Computed values

- Co (P6<sub>3</sub>/mmc, #194), cleavage fracture on a (0001) plane decorated with P_Co substitutional defects, P coverage 4.78 atoms nm⁻² or 1 per 4 primitive 1×1 cells, no net cell charge, cleavage through a 1.98 Å interlayer gap: RPBE on rescaled PBEsol geometries (remark: not checked against measurements) energy per unit cross-sectional area to cleave into two relaxed surfaces 3.08 J m-2
- RuAl (Pm-3m, #221), cleavage along the (111) plane, cleavage between adjacent Ru and Al planes spaced 0.86 Å apart: PBEsol on rescaled r²SCAN geometries (remark: not checked against measurements; may be of another magnetic state) relaxed work of separation W<sub>sep</sub> in the 1×1 surface cell (both surfaces combined) 6.35 J m-2, unrelaxed cleavage energy (total for both faces) 6.55 J m-2, ideal cleavage strength (rigid separation, estimated at the opening where the r2SCAN stress peaks) 35.8 GPa
- TaAl<sub>3</sub> (I4/mmm, #139), cleavage along the (001) plane, D022 structure, cut between atomic planes 2.12 Å apart, with Al outermost on one side and Ta and Al on the other: r2SCAN meta-GGA (remark: not checked against measurements) relaxed work of separation W<sub>sep</sub> in the 1×1 surface cell (both surfaces combined) 4.45 J m-2, unrelaxed cleavage energy (total for both faces) 4.66 J m-2, theoretical cohesive strength for rigid-block separation 31.0 GPa, opening displacement at peak traction 0.65 Å, rigid decohesion energy per bond crossing the cleavage plane 0.53 eV
- Ag (Fm-3m, #225), cleavage along the (100) plane, cleaved between atomic layers spaced 2.05 Å apart: RPBE on rescaled r²SCAN geometries (remark: not checked against measurements) relaxed work of separation W<sub>sep</sub> in the 1×1 surface cell (both surfaces combined) 1.251 J m-2, unrelaxed cleavage energy (total for both faces) 1.256 J m-2, ideal cleavage strength (rigid separation, estimated at the opening where the r2SCAN stress peaks) 8.89 GPa
- Au (Fm-3m, #225), cleavage along the (111) plane, cleaved between atomic layers spaced 2.38 Å apart: RPBE on rescaled r²SCAN geometries (remark: not checked against measurements) relaxed work of separation W<sub>sep</sub> in the 1×1 surface cell (both surfaces combined) 1.045 J m-2, unrelaxed cleavage energy (total for both faces) 1.053 J m-2, ideal cleavage strength (rigid separation, estimated at the opening where the r2SCAN stress peaks) 9.60 GPa
- ZrC (Fm-3m), cleavage on the (211) plane, a cut that shares one atomic plane's atoms between the two sides, with C outermost on one side and Zr on the other: RPBE on rescaled r²SCAN geometries (remark: not checked against measurements; may depend on the slab's thickness; a molecule has left the face, so the crystal has begun to decompose) relaxed work of separation W<sub>sep</sub> in the 1×1 surface cell (both surfaces combined) 4.81 J m-2
- Fe (Im-3m, #229), cleavage fracture on a (110) plane decorated with Ge_Fe substitutional defects, Ge coverage 4.55 atoms nm⁻² or 1 per 4 primitive 1×1 cells, no net cell charge, cleavage through a 1.97 Å interlayer gap: DFT (PBEsol) (remark: not checked against measurements) energy per unit cross-sectional area to cleave into two relaxed surfaces 4.91 J m-2
- NiAl (Pm-3m), cleavage on the (110) plane, cut between atomic planes 2.02 Å apart, with Ni and Al outermost on both sides: r²SCAN+rVV10 on r²SCAN geometries (remark: not checked against measurements) relaxed work of separation W<sub>sep</sub> in the 1×1 surface cell (both surfaces combined) 4.05 J m-2, unrelaxed cleavage energy (total for both faces) 4.23 J m-2, ideal cleavage strength (rigid separation, estimated at the opening where the r2SCAN stress peaks) 29.2 GPa
- InP (F-43m), cleavage on the (110) plane, cut between atomic planes 2.09 Å apart, with In and P outermost on both sides: PBEsol on rescaled r²SCAN geometries (remark: not checked against measurements) relaxed work of separation W<sub>sep</sub> in the 1×1 surface cell (both surfaces combined) 1.386 J m-2, unrelaxed cleavage energy (total for both faces) 2.20 J m-2, ideal cleavage strength (rigid separation, estimated at the opening where the r2SCAN stress peaks) 14.3 GPa
- Cu (Fm-3m), cleavage through a sheet of Pb on Cu sites in the (111) plane, 4.52 Pb per nm² or 1 per 4 primitive cells of the plane, neutral cell, cut between atomic planes 2.06 Å apart: PBEsol on rescaled r²SCAN geometries (remark: not checked against measurements) energy per unit cross-sectional area to cleave into two relaxed surfaces 1.493 J m-2
- RhAl (Pm-3m, #221), cleavage along the (100) plane, stepped cleavage surface, 4.21 Å × 4.21 Å surface cell: RPBE on rescaled r²SCAN geometries (remark: not checked against measurements; may be of another magnetic state) ideal work of separation to form two relaxed surfaces in the most favorable configuration found with r2SCAN 4.09 J m-2
- Mo (Im-3m, #229), (100) cleavage through a layer of interstitial H, 1 H per primitive in-plane unit cell (planar density 10.07 × 10¹⁴ cm⁻²), electrically neutral cell, fracture plane between layers originally 1.58 Å apart: PBEsol on rescaled r²SCAN geometries (remark: not checked against measurements; may be of another magnetic state; may depend on the slab's thickness) energy per unit cross-sectional area to cleave into two relaxed surfaces 5.28 J m-2
- PtAl<sub>2</sub> (Fm-3m, #225), cleavage along the (110) plane, CaF2-type, interlayer spacing of 2.09 Å at the cleavage plane, mixed Pt–Al termination on both faces: RPBE on rescaled r²SCAN geometries (remark: not checked against measurements) relaxed work of separation W<sub>sep</sub> in the 1×1 surface cell (both surfaces combined) 2.40 J m-2, unrelaxed cleavage energy (total for both faces) 2.48 J m-2, ideal cleavage strength (rigid separation, estimated at the opening where the r2SCAN stress peaks) 17.6 GPa
- Al (Fm-3m, #225), cleavage fracture on a (111) plane decorated with Ir_Al substitutional defects, Ir coverage 3.63 atoms nm⁻² or 1 per 4 primitive 1×1 cells, no net cell charge, cleavage through a 2.30 Å interlayer gap: r²SCAN+rVV10 on r²SCAN geometries (remark: not checked against measurements) energy per unit cross-sectional area to cleave into two relaxed surfaces 2.37 J m-2
- Ru (P63/mmc), cleavage through a sheet of P on Ru sites in the (0001) plane, 3.95 P per nm² or 1 per 4 primitive cells of the plane, neutral cell, cut between atomic planes 2.13 Å apart: RPBE on rescaled r²SCAN geometries (remark: not checked against measurements) energy per unit cross-sectional area to cleave into two relaxed surfaces 3.85 J m-2
- LiNbO<sub>3</sub> (R3c, #161), cleavage along the (01-12) plane, LiNbO<sub>3</sub>-type, cleaved between atomic layers 0.98 Å apart to give Li- and O-terminated surfaces: HSE06 on r²SCAN geometries (remark: not checked against measurements; may depend on the slab's thickness) relaxed work of separation W<sub>sep</sub> in the 1×1 surface cell (both surfaces combined) 1.569 J m-2
- GaP (F-43m, #216), cleavage along the (110) plane, interlayer spacing 1.93 Å at the cut, mixed Ga/P termination on both faces: r²SCAN+rVV10 on r²SCAN geometries (remark: not checked against measurements) relaxed work of separation W<sub>sep</sub> in the 1×1 surface cell (both surfaces combined) 2.12 J m-2, unrelaxed cleavage energy (total for both faces) 3.24 J m-2, ideal cleavage strength (rigid separation, estimated at the opening where the r2SCAN stress peaks) 20.5 GPa
- RuSi (Pm-3m), cleavage on the (110) plane, cut between atomic planes 2.06 Å apart, with Ru and Si outermost on both sides: PBEsol on rescaled r²SCAN geometries (remark: not checked against measurements) relaxed work of separation W<sub>sep</sub> in the 1×1 surface cell (both surfaces combined) 3.81 J m-2, unrelaxed cleavage energy (total for both faces) 4.13 J m-2, ideal cleavage strength (rigid separation, estimated at the opening where the r2SCAN stress peaks) 32.3 GPa
- Rh (Fm-3m), cleavage through a sheet of Be on Rh sites in the (111) plane, 4.0 Be per nm² or 1 per 4 primitive cells of the plane, neutral cell, cut between atomic planes 2.19 Å apart: r2SCAN meta-GGA (remark: not checked against measurements) energy per unit cross-sectional area to cleave into two relaxed surfaces 4.49 J m-2
- SiC (P63mc), cleavage on the (01-12) plane, 4H polytype, a cut that shares one atomic plane's atoms between the two sides, with C outermost on both sides: r2SCAN meta-GGA (remark: not checked against measurements; may depend on the slab's thickness) relaxed work of separation W<sub>sep</sub> in the 1×1 surface cell (both surfaces combined) 6.89 J m-2
- Si (Fd-3m), cleavage on the (211) plane, a cut that shares one atomic plane's atoms between the two sides: PBEsol on rescaled r²SCAN geometries (remark: not checked against measurements; may depend on the slab's thickness; the slab may have begun to change phase, so it may depend on the thickness; may be of another magnetic state) relaxed work of separation W<sub>sep</sub> in the 1×1 surface cell (both surfaces combined) 3.04 J m-2
- TaN (P-6m2), cleavage on the (11-22) plane, WC-type structure, cut between atomic planes 1.03 Å apart, with Ta and N outermost on both sides: r2SCAN meta-GGA (remark: not checked against measurements) relaxed work of separation W<sub>sep</sub> in the 1×1 surface cell (both surfaces combined) 6.75 J m-2, unrelaxed cleavage energy (total for both faces) 7.53 J m-2, theoretical cohesive strength for rigid-block separation 60.0 GPa, opening displacement at peak traction 0.51 Å, rigid decohesion energy per bond crossing the cleavage plane 1.64 eV
- ZnSe (F-43m), cleavage on the (110) plane, cut between atomic planes 2.00 Å apart, with Zn and Se outermost on both sides: r2SCAN meta-GGA (remark: not checked against measurements) relaxed work of separation W<sub>sep</sub> in the 1×1 surface cell (both surfaces combined) 0.848 J m-2, unrelaxed cleavage energy (total for both faces) 1.592 J m-2, theoretical cohesive strength for rigid-block separation 11.2 GPa, opening displacement at peak traction 0.6 Å, rigid decohesion energy per bond crossing the cleavage plane 1.13 eV
- Pt (Fm-3m, #225), cleavage fracture on a (111) plane decorated with Cu_Pt substitutional defects, Cu coverage 3.72 atoms nm⁻² or 1 per 4 primitive 1×1 cells, no net cell charge, cleavage through a 2.27 Å interlayer gap: PBEsol on rescaled r²SCAN geometries (remark: not checked against measurements) energy per unit cross-sectional area to cleave into two relaxed surfaces 3.94 J m-2
- WSi<sub>2</sub> (I4/mmm, #139), cleavage along the (100) plane, C11b-type structure, split across a 1.61 Å interlayer gap, exposing tungsten and silicon on each face: RPBE on rescaled r²SCAN geometries (remark: not checked against measurements) relaxed work of separation W<sub>sep</sub> in the 1×1 surface cell (both surfaces combined) 5.10 J m-2, unrelaxed cleavage energy (total for both faces) 5.31 J m-2, ideal cleavage strength (rigid separation, estimated at the opening where the r2SCAN stress peaks) 40.1 GPa
- In (I4/mmm, #139), cleavage along the (001) plane, body-centred tetragonal structure, cut between atomic planes 2.52 Å apart: r2SCAN meta-GGA (remark: not checked against measurements; in r2SCAN the structure is unstable, or nearly so, even before it's strained) relaxed work of separation W<sub>sep</sub> in the 1×1 surface cell (both surfaces combined) 0.715 J m-2, unrelaxed cleavage energy (total for both faces) 0.714 J m-2, theoretical cohesive strength for rigid-block separation 3.69 GPa, opening displacement at peak traction 0.6 Å, rigid decohesion energy per bond crossing the cleavage plane 0.12 eV
- Ni<sub>2</sub>Al<sub>3</sub> (P-3m1, #164), cleavage along the (0001) plane, D513 structure, cut between atomic planes 1.44 Å apart, with Al outermost on both sides: PBEsol on rescaled r²SCAN geometries (remark: not checked against measurements) relaxed work of separation W<sub>sep</sub> in the 1×1 surface cell (both surfaces combined) 3.70 J m-2, unrelaxed cleavage energy (total for both faces) 3.76 J m-2, ideal cleavage strength (rigid separation, estimated at the opening where the r2SCAN stress peaks) 23.7 GPa
- Si<sub>3</sub>N<sub>4</sub> (P6<sub>3</sub>/m, #176), cleavage along the (10-11) plane, β-Si3N4-type structure, cut between atomic planes 0.26 Å apart, with N outermost on both sides: r²SCAN+rVV10 on r²SCAN geometries (remark: not checked against measurements; may depend on the slab's thickness) relaxed work of separation W<sub>sep</sub> in the 1×1 surface cell (both surfaces combined) 6.60 J m-2
- NiSi<sub>2</sub> (Fm-3m, #225), cleavage along the (110) plane, CaF2-type, interlayer spacing of 1.90 Å at the cleavage plane, mixed Ni–Si termination on both faces: PBEsol on rescaled r²SCAN geometries (remark: not checked against measurements) relaxed work of separation W<sub>sep</sub> in the 1×1 surface cell (both surfaces combined) 2.70 J m-2, unrelaxed cleavage energy (total for both faces) 2.93 J m-2, ideal cleavage strength (rigid separation, estimated at the opening where the r2SCAN stress peaks) 23.8 GPa
- TiSi<sub>2</sub> (Fddd, #70), cleavage along the (111) plane, structure type C54, axis convention c > a > b, cut across a 0.28 Å interlayer gap, each face ending in Si atoms: PBEsol on rescaled r²SCAN geometries (remark: not checked against measurements) relaxed work of separation W<sub>sep</sub> in the 1×1 surface cell (both surfaces combined) 3.79 J m-2
- CoSi<sub>2</sub> (Fm-3m, #225), cleavage along the (100) plane, fluorite structure, cleaved between atomic planes 1.33 Å apart, one face Co-terminated and the other Si-terminated: PBEsol on rescaled r²SCAN geometries (remark: not checked against measurements; may be of another magnetic state) relaxed work of separation W<sub>sep</sub> in the 1×1 surface cell (both surfaces combined) 5.23 J m-2, unrelaxed cleavage energy (total for both faces) 5.31 J m-2, ideal cleavage strength (rigid separation, estimated at the opening where the r2SCAN stress peaks) 31.1 GPa